Computed values

We ran DFT-r2SCAN on InSc₃N₄ (space group Pmmm, No. 47) and found that its calculated band gap is 1.1 eV.
When SnGeCSi₅ (space group Cm, No. 8) is calculated with DFT-r2SCAN, the crystallographic density Dx is 3.736 g/cm3, the mean distance to the closest neighbouring atom is 2.175 Å, the cell parameter a is 12.58 Å, the cell parameter along the b axis is 3.755 Å, the unit-cell parameter c is 6.565 Å and the interaxial angle β in the conventional cell is 99.78 °.
When InAlPAs (space group Cm, No. 8) is calculated with DFT-PBEsol, the cell parameter a is 7.079 Å, the cell parameter along the b axis is 4.087 Å, the unit-cell parameter c is 7.058 Å, the crystallographic density Dx is 4.274 g/cm3, the mean distance to the closest neighbouring atom is 2.430 Å and the average bond length from In to its 4 closest atoms is 2.550 Å.
We ran DFT-PBEsol on a 2D slab of BiSbTe₃ and found that its electron affinity is 4.4 eV.